{"formula": "low quartz (O2Si)", "case": "B-P pair (B_Si–P_Si), charge -1, spin 1/2, about C1 symmetry, nucleus: B with 4 O at 1.46 to 1.49 Å, part of the defect, 2.83 Å from the atom with the most spin", "xc": "HSE06", "remark": "this charge is never the stable one", "e²qQ/h for ¹¹B [MHz]": 0.30, "EFG asymmetry parameter η": 0.84, "net unpaired spin inside the atomic Voronoi polyhedron [electrons]": -0.001, "integrated s spin density inside the atomic PAW sphere [electrons]": -0.001, "p-orbital spin population in the atom's PAW sphere [electrons]": -0.002}
{"formula": "1T-PdTe2", "case": "r²SCAN geometry", "xc": "LAK + Boltzmann transport with a constant mean free path", "remark": "the same calculation in r2SCAN missed its lab check; without dispersion, so weakly bound layers or chains may lie too far apart", "ordinary Hall coefficient R0 at 295 K in a weak field parallel to a (negative for electron-like carriers) [×10⁻¹⁰ m³/C]": -4.23, "initial slope dρ_H/dB of the ordinary Hall resistivity at 295 K for B ∥ c (negative if electron-like) [×10⁻¹⁰ m³/C]": -4.63, "295 K ordinary Hall coeff. (low field, avg. over directions, − for electrons, + for holes) [×10⁻¹⁰ m³/C]": -4.36}
{"formula": "titanium-doped tetragonal-phase HfO2 (P42/nmc), doping level 6.25% of cation sites", "case": "epitaxially strained to the (111) plane of the polar phase at +3% biaxial strain, in its own lowest-energy orientation, single Hf30Ti2O64 SQS", "xc": "r²SCAN+rVV10", "remark": "this method missed its lab check; the tetragonal cell is distorted, and is tetragonal only on average", "energy relative to the polar orthorhombic Pca2_1 film [meV per formula unit]": 18.4}
{"formula": "SiGe (F-43m) at a substitutional Bi doping level of 2.2×10²⁰ cm⁻³ (Ge-site dopant fraction x = 0.926%)", "case": "atomically ordered alloy, neutral dopants on a regular lattice, r2SCAN cell of the dopant-free crystal, SOC off", "xc": "LAK on r²SCAN geometries", "remark": "not checked against measurements", "n/ND": 1}
{"formula": "O_Se substitutional impurity in unsupported 2D penta-PdSe2", "xc": "rev-vdW-DF2", "remark": "such values missed their lab check", "(−/0) charge transition level above the VBM [eV]": 1.64, "(−/0) charge transition level below the CBM [eV]": -0.25, "vacuum-aligned ε(0/-1) [eV]": -3.96}
{"formula": "SnO2 (P42/mnm) doped on the O site at an atomic ratio Cl/(Cl+O) of 3.12% (1.7×10²¹ cm⁻³)", "case": "non-SOC calculation, ordered array of charge-neutral dopants, local symmetry C2v, undoped lattice constants from r2SCAN", "xc": "r2SCAN", "remark": "not checked against measurements; another form is close in energy, and other methods may prefer it", "rigid-band EF − E_CBM of the pure host at equal electron concentration [eV]": 1.580, "Fermi-level DOS of the undoped crystal in the rigid-band approximation (RBA) at the same electron density n [per eV per cm³]": 2.3e+21}
{"formula": "amorphous indium gallium oxide with an atomic In:Ga ratio of 1:5", "case": "O atom (of those within 4 Å) whose 1s level changes most at an O vacancy holding one H (charge -1; with two electrons trapped on metals)", "xc": "HSE06 ΔSCF on r²SCAN geometries", "remark": "not checked against measurements; a learned potential made the glass; without the cell's charged background, about 0.2 eV higher per unit of positive charge; some sites include a lasting rearrangement of the glass; most sites are probably less stable than at charge +1", "O 1s core-level shift (CLS) averaged over 6 sites and referenced to the mean O binding energy in the defect-free film [eV]": -0.47, "ΔBE(O 1s) relative to the O mean in the defect-free film (min of 6 sites) [eV]": -0.95, "ΔBE(O 1s) relative to the O mean in the defect-free film (max of 6 sites) [eV]": 0.16}
{"formula": "ScSi", "sg": "Cmcm, no. 63", "case": "Sc-rich by 0.2 at.%", "xc": "RPBE + transition-state theory with r²SCAN vibrations", "remark": "the same calculation in r2SCAN missed its lab check on diffusion in compounds; a lower path may exist", "Ea of the formula-unit net-transport diffusivity (not tracer) at 300 °C, ∥ a [eV]": 4.04, "log10 of the mass-transport (not tracer) diffusion coefficient of whole formula units in cm²/s at 100 °C along the a axis": -55.7, "log10 of the mass-transport (not tracer) diffusion coefficient of whole formula units in cm²/s at 300 °C along the a axis": -36.7, "log10 of the mass-transport (not tracer) diffusion coefficient of whole formula units in cm²/s at 400 °C along the a axis": -31.4}
{"formula": "amorphous InGaZnO4", "case": "O atom (bonded to 1 Ga and 2 Zn; 3.68 Å from the defect) at an O vacancy (charge +2; the missing O was bonded to 2 Ga and 1 Zn; nearest metals Ga at 2.3 Å, Zn at 2.6 Å, Ga at 3.0 Å, Ga at 3.4 Å and Zn at 3.4 Å)", "xc": "LAK on r²SCAN geometries", "remark": "such values missed their lab check; a learned potential made the glass", "¹⁷O C_Q [MHz]": 4.99}
{"formula": "the reactant complex of the gas-phase ligand exchange Rh(MeCp)(chd) + AlH3 → RhH(chd) + AlH2(MeCp)", "case": "singlet; chd: 1,3-cyclohexadiene", "xc": "PBE0-D3(BJ)//ωB97X-D3(BJ)", "remark": "not checked against measurements", "relative enthalpy ΔH at 298 K (isolated reactants taken as zero) [kJ mol⁻¹]": -53.7}
{"formula": "gaseous MnO3⁻", "case": "anion of: manganese trioxide", "xc": "ωB97M-V//ωB97X-D3(BJ)", "spin multiplicity of the ground state": 1}
{"formula": "Langmuir–Hinshelwood reaction between MoO2(NH)Cl2* and H* giving MoO2(NH)Cl* and HCl* on Mo/N-terminated beta-Mo2N(001)", "xc": "harmonic transition-state theory on RPBE//rev-vdW-DF2", "remark": "the program warned about an electronic state; only an estimate, as no saddle converged", "300 °C reverse rate constant per site at unit coverages, log10(k/s⁻¹)": 4.4}